- 4H-CSi, rhodium interstitial, 4H polytype, charge 0, spin 1/2, about C1 symmetry, nucleus: Si with 4 C at 1.78 to 1.89 Å, 5.3 Å from the atom with the most spin: PBEsol on HSE06 geometries net spin on the atom (in its Voronoi cell) 0.011 electrons
- ferroelectric orthorhombic HfO2, oxygen-site vacancy neighboring an yttrium dopant on a hafnium site, charge 0, spin 1/2, on the O site with 3 Hf at a mean 2.10 Å, about C1 symmetry, nucleus: Y with 7 O at 2.21 to 3.01 Å, part of the defect, 3.79 Å from the atom with the most spin: DD-PBE0 on HSE06 geometries (remark: the electron may be partly the host's own) net spin on the atom (in its Voronoi cell) 0.204 electrons